With PBE, we obtain for HfTiSi2O8 (Pm) (-1% biaxial strain in the (001) plane) an atomic volume of 9.7 Å3/atom.

With MACE-MPA-0+D3(BJ) (machine-learned potential), we obtain for TaSbO5 (#47) an atomic volume of 14.1 Å3/atom.